Computed values

According to HSE06, N on O's site next to interstitial F in monoclinic ZrO2 in P21/c (charge -1, spin 1/2, on the O site with 3 Zr at a mean 2.09 Å, about C1 symmetry, nucleus: Zr with 6 O at 2.05 to 2.32 Å and 1 N at 2.18 Å, 2.18 Å from the atom with the most spin) (remark: this charge is never the stable one; the isotropic part lacks core polarization) has a ⁹¹Zr anisotropic hyperfine coupling constant b (A∥ = a + 2b) of 0.46 MHz. At the r²SCAN on HSE06 geometries level, the complex formed by a lanthanum-on-zirconium substitution and a nitrogen-on-oxygen substitution in ordered Hf₀.₅Zr₀.₅O₂ in #7 (polar orthorhombic phase, Hf and Zr in alternate (001) planes, charge +1, spin 1/2, on the O site with 2 Hf and 2 Zr at a mean 2.19 Å, about C1 symmetry, nucleus: Zr with 6 O at 1.97 to 2.25 Å and 1 N at 2.17 Å, 2.17 Å from the atom with the most spin) (remark: the isotropic part lacks core polarization; in a test radical the isotropic part was over 25% off the all-electron value) shows a ⁹¹Zr anisotropic hyperfine coupling constant b (A∥ = a + 2b) of 0.37 MHz. According to r²SCAN on HSE06 geometries, F on O's site next to a vacancy of Zr in ZrSiO4 in I41/amd (charge 0, spin 1/2, about C1 symmetry, nucleus: Zr with 8 O at 2.13 to 2.28 Å, 4.16 Å from the atom with the most spin) (remark: this charge is never the stable one; the isotropic part lacks core polarization; in a test radical the isotropic part was over 25% off the all-electron value) has a ⁹¹Zr anisotropic hyperfine coupling constant b (A∥ = a + 2b) of -0.18 MHz. At the DD-PBE0 on HSE06 geometries level, the complex formed by a boron-on-aluminum substitution and a zirconium-on-aluminum substitution in wurtzite AlN (charge -1, spin 1, about Cs symmetry, nucleus: Zr with 5 N at 2.13 to 2.60 Å, part of the defect and with the most spin) (remark: hardly checked against measurements for such a metal; sensitive to the k-mesh; the orbital term is left out, and may be large; the isotropic part lacks core polarization) shows a ⁹¹Zr anisotropic hyperfine coupling constant b (A∥ = a + 2b) of 6.28 MHz. According to r²SCAN on HSE06 geometries, the complex formed by a titanium-on-hafnium substitution and a zirconium-on-hafnium substitution in HfO₂ in #29 (charge -1, spin 1/2, about C1 symmetry, nucleus: Zr with 7 O at 2.04 to 2.30 Å, part of the defect, 3.73 Å from the atom with the most spin) (remark: hardly checked against measurements for such a metal; the electron may be partly the host's own; the isotropic part lacks core polarization; in a test radical the isotropic part was over 25% off the all-electron value) has a ⁹¹Zr anisotropic hyperfine coupling constant b (A∥ = a + 2b) of -0.28 MHz.